With PBEsol, we obtain for the (010) surface of PdNiGe2 in Pmn21 (16.7 Å film) an average nearest-neighbor distance of 2.406 Å, a slab thickness d between the centres of the outermost atoms of 15.69 Å and a closest atom–atom distance of 2.352 Å. Calculations on a 2D sheet of hafnium nitride chloride in Pmmn (2L) with PBE+D3(BJ) yield an average nearest-neighbor distance of 2.277 Å, a thickness excluding van der Waals radii of 13.62 Å and an average layer-to-layer distance of 8.040 Å. Calculations on the (010) surface of WMo in Imma (8.9 Å film) with PBEsol yield an average nearest-neighbor distance of 2.658 Å, a slab thickness d between the centres of the outermost atoms of 6.531 Å and a closest atom–atom distance of 2.651 Å. With PBEsol, we obtain for the (11-20) surface of Li2AuAlAs2 in R3m (film 4.3 angstroms in thickness) an average nearest-neighbor distance of 2.503 Å, a slab thickness d between the centres of the outermost atoms of 3.455 Å and a closest atom–atom distance of 2.442 Å.